Computed values

SCAN run on zirconium nitride (ZrN) (P6_3/mmc, No. 194) finished: density of states N(E) averaged over approximately EF ± 0.4 eV = 0.257 states/eV per atom
LDA run on lead oxide (PbO) (Pmn2_1, No. 31), two-dimensional (2D) nanosheet, 3-layer-thick film finished: hole effective mass mh* harmonically averaged over directions = 2.319 m₀
r²SCAN run on titanium niobium carbide (TiNbC2) (R-3m, No. 166), (11-20) face, film 9.3 angstroms in thickness (remark: doubtful: it includes the strain energy of another functional's geometry) finished: surface energy γ = 3.5 J/m2
LDA run on α-MoSi2, (110) face, film 9.0 angstroms in thickness finished: E_vac − EF = 4.5 eV [measured: MoSi2 (I4/mmm): work function 4.73 eV]
vdW-DF run on cobalt nickel silicide (Co3NiSi8) (Cmmm, No. 65), Au_Co defect (site 2 of 2), 1/6 substitution finished: density of states N(E) averaged over approximately EF ± 0.4 eV = 0.206 states/eV per atom
PBEsol run on Mg3CdH5F3 (Amm2) finished: lattice parameter a = 6.053 angstrom, b lattice parameter = 6.481 angstrom, cell length c = 6.725 angstrom
PBE run on LiNiCdIn (F-43m), (110) surface, 9.0 Å film finished: mean distance to the closest neighbouring atom = 2.703 angstrom, separation of the film's two opposite outermost atomic planes = 7.427 angstrom, smallest interatomic separation = 2.622 angstrom
PBE run on intermetallic Co2NiAl3 (P-3m1, No. 164) (remark: doubtful) finished: Drude plasma energy ħω_p averaged over directions = 5.107 eV, bare c-axis plasma frequency ωp,c = 5.150 eV